Simulation summary

SrRh2GaGe (space group P4/nmm) by r2SCAN → 4d orbital population per Rh atom (occupied states) 8.5, centre of gravity of the occupied Rh 4d states with respect to the Fermi energy -2.65 eV, 4s orbital population per Ga atom (occupied states) 1.2, centre of gravity of the occupied Ga 4s states with respect to the Fermi energy -6.72 eV, 4p orbital population per Ga atom (occupied states) 2.1, centre of gravity of the occupied Ga 4p states with respect to the Fermi energy -3.25 eV
TaNiPtZn (space group F-43m) by r2SCAN → volume-normalised absorption cross-section of a small spherical particle in water over 400–700 nm 12 μm²/μm³, volume-normalised absorption cross-section of a small spherical particle in water over 700–1350 nm 6.9 μm²/μm³
MoGeAs (space group C2/m) by r2SCAN → ρλ along the worst axis 183 ×10⁻¹⁶ Ω m²
Ca4Ag2Au (space group R-3m) by r2SCAN → volume-normalised absorption cross-section of a small spherical particle in water over 400–700 nm 48 μm²/μm³, volume-normalised absorption cross-section of a small spherical particle in water over 700–1350 nm 4.2 μm²/μm³
LaMgIn2Al (space group I-4m2) by r2SCAN → NN In–In separation 2.77 Å, shortest In–Al bond length 2.81 Å, shortest Mg–In bond length 2.81 Å, shortest La–In bond length 3.51 Å
Ag3In2(AsO4)3 (space group C2/c) by r2SCAN → 4d orbital population per Ag atom (occupied states) 9.9, centre of gravity of the occupied Ag 4d states with respect to the top of the valence band -1.63 eV, 5s orbital population per In atom (occupied states) 0.5, centre of gravity of the occupied In 5s states with respect to the top of the valence band -7.11 eV, 5p orbital population per In atom (occupied states) 0.7, centre of gravity of the occupied In 5p states with respect to the top of the valence band -5.46 eV
NdCo4B4 (space group P42/n) by r2SCAN → unscreened plasma frequency 1.53 eV, rms Fermi velocity ⟨v_F²⟩^(1/2) 1.48 ×10⁵ m/s, electrical resistivity times electron MFP 33.5 ×10⁻¹⁶ Ω m², min. plasma freq. 1.25 eV, maximum Drude plasma frequency 1.98 eV, figure of merit ρλ along the optimal transport axis 23.2 ×10⁻¹⁶ Ω m²
Ca5P4 (space group Cmce) by r2SCAN → mean atomic volume 23 Å3/atom
ScPtSi2 (space group Cmcm) by r2SCAN → CIE L* 74, a* value 3, CIELAB yellow-blue coordinate b* 1, C* 3
TbAgPb (space group P63mc) by r2SCAN → 5d orbital population per Tb atom (occupied states) 2.1, centre of gravity of the occupied Tb 5d states with respect to the Fermi energy -2.45 eV, 4d orbital population per Ag atom (occupied states) 9.7, centre of gravity of the occupied Ag 4d states with respect to the Fermi energy -5.51 eV, 6s orbital population per Pb atom (occupied states) 1.5, centre of gravity of the occupied Pb 6s states with respect to the Fermi energy -9.39 eV
C15H14Cl2CuN6O2 (space group P-1) by HSE06 → highest Cu on-site moment magnitude within atom-centered spheres 0.68 μ_B, highest Cl on-site moment magnitude within atom-centered spheres 0.13 μ_B
RuAuAl2 (space group P4/mmm) by r2SCAN → hyperbolic bandwidth 0.00 eV, mean imaginary dielectric constant ε₂ due to interband transitions at wavelengths of 800 to 2500 nm 22
cadmium phosphorus triselenide (Cd2P2Se6) (space group C2/m) by r2SCAN+rVV10 → mean Cd Bader volume 17.9 Å³, mean P Bader volume 14.7 Å³, mean Se Bader volume 31.1 Å³
Cs2AgVS4 (space group Fddd) by r2SCAN+rVV10 → dE_g/dP 21.9 meV/GPa, calculated band-gap deformation potential dE_g/d ln V -0.42 eV, calculated rate of change of the minimum vertical gap with the natural logarithm of volume -0.17 eV, modulus of hydrostatic compression 19.2 GPa
BaCuZn (space group C2/m) by r2SCAN → hyperbolic bandwidth 0.00 eV, mean imaginary dielectric constant ε₂ due to interband transitions at wavelengths of 800 to 2500 nm 36
Ba3Cu2Zn4 (space group P-6m2) by r2SCAN → CIE L* 84, a* value 0.00, CIELAB yellow-blue coordinate b* 8, C* 8
Li2SnP2O7 (space group P-1) by r2SCAN → conduction-band effective mass 1.00 m_0
Ti3VMo4 (space group Immm) by r2SCAN → volume-normalised absorption cross-section of a small spherical particle in water over 400–700 nm 12 μm²/μm³, volume-normalised absorption cross-section of a small spherical particle in water over 700–1350 nm 4.0 μm²/μm³
RbBi(SeO4)2 (space group R-3) by r2SCAN → mean net atomic charge of Rb from Bader analysis 0.91 e, mean net atomic charge of Bi from Bader analysis 2.17 e, mean net atomic charge of Se from Bader analysis 2.95 e, mean net atomic charge of O from Bader analysis -1.12 e
SrLa6Te8 (space group Fm-3m) by r2SCAN+rVV10 → shortest La–Te bond length 3.23 Å, shortest Sr–Te bond length 3.30 Å
Mn2Co2Ni2InGa (space group P-4m2) by r2SCAN → 3d orbital population per Mn atom (occupied states) 5.7, centre of gravity of the occupied Mn 3d states with respect to the Fermi energy -2.48 eV, 3d orbital population per Co atom (occupied states) 7.9, centre of gravity of the occupied Co 3d states with respect to the Fermi energy -1.89 eV, 3d orbital population per Ni atom (occupied states) 8.9, centre of gravity of the occupied Ni 3d states with respect to the Fermi energy -2.11 eV
Hf3In3Al2 (space group P-62m) by r2SCAN → wavelength of the reflectance dip 390 nm, R at the reflectance dip 49 %
Pd6BP (space group P-31c) by r2SCAN → palladium 4d density of states at the Fermi energy per eV per palladium atom 0.31, boron 2p density of states at the Fermi energy per eV per boron atom 0.28, phosphorus 3p density of states at the Fermi energy per eV per phosphorus atom 0.67
La2Ni4InSi3 (space group P-4m2) by r2SCAN → imaginary part of the interband dielectric function at 0.5 eV 77, imaginary part of the interband dielectric function at 0.75 eV 34, imaginary part of the interband dielectric function at 1 eV 21, imaginary part of the interband dielectric function at 1.25 eV 16, imaginary part of the interband dielectric function at 1.5 eV 15, imaginary part of the interband dielectric function at 2 eV 13